Computed values

According to r²SCAN, IrPS [P213] has a highest polar longitudinal frequency of 475 cm-1.

At the r²SCAN level, Al1 Ga1 N2 [Pmc21, orthorhombic] shows a highest polar longitudinal frequency of 848 cm-1.

According to r2SCAN and r2SCAN+rVV10, Al1 Sb1 Te1 Zn1 [R3m, rhombohedral] has a highest polar longitudinal frequency of 337 cm-1.

At the r²SCAN level, magnesium tin nitride [I-42d, tetragonal] shows a highest polar longitudinal frequency of 707 cm-1.